First-principles data

IrMgCa4 in #15 by r²SCAN → reflectivity for light of wavelength 450 nm 46 %, reflectivity for light of wavelength 550 nm 57 %, reflectivity for light of wavelength 633 nm 65 %, reflectivity for light of wavelength 650 nm 66 %
CoHf3B7 in #63 by r²SCAN → free-carrier plasma frequency 3.25 eV, rms band velocity at the Fermi level 3.80 ×10⁵ m/s, ρ0 × λ 19.0 ×10⁻¹⁶ Ω m², ωp,min 2.98 eV, largest principal plasma frequency 3.69 eV, ρλ along the most favorable axis 15.5 ×10⁻¹⁶ Ω m²